Simulation summary

With vdW-DF2, we obtain for a (11-20) film of PtFeO2 (about 8 Å thick (on the ordered crystal's own axes), with Cr for the outermost Fe) a work function φ of 4.36 eV. Calculations on the (10-11) surface of PtAu8Ag6 (R-3) (11.7 Å thick film) with HSE06 yield a work function φ of 4.44 eV. Calculations on the (010) surface of Y6AuSe5 (C2/m) (6.1 Å thick film) with PBEsol yield a work function φ of 3.03 eV. Calculations on the (110) surface of Ba3Au2Ge4 (C2/m) (8.3 Å thick film) with r²SCAN+SOC yield a work function φ of 3.04 eV. With r²SCAN, we obtain for a (100)-oriented film of LaBi3 (t_film ≈ 9 Å, surface ∥ parent {110}_tet, Mg replacing the outermost Bi) a work function φ of 3.37 eV. Calculations on the (001) surface of YIrGa (Pnma) (11.5 Å thick film) with r²SCAN yield a work function φ of 2.99 eV. With r²SCAN, we obtain for the (010) surface of MgLa2Co2 (Immm) (8.6 Å thick film) a work function φ of 3.25 eV. With SG4, we obtain for a (101)-oriented film of Hf2Ni2Ga (ca. 12 Å thick, in the ordered crystal's own setting, outermost Ni sites occupied by Pt) a work function φ of 3.61 eV. With r²SCAN+SOC, we obtain for the (0001) surface of In2Au2Sn (P-3m1) (12.8 Å thick film) a work function φ of 4.08 eV. With AM05, we obtain for the (100) surface of LaAuZn2Ge (I4mm) (8.5 Å thick film) a work function φ of 3.05 eV. With BLYP, we obtain for the (001) surface of Lu5Ir2 (C2/c) (10.4 Å thick film) a work function φ of 2.45 eV. Calculations on the (10-10) surface of CaPd4Ga2Al (R-3m) (5.0 Å thick film) with HSEsol yield a work function φ of 3.99 eV.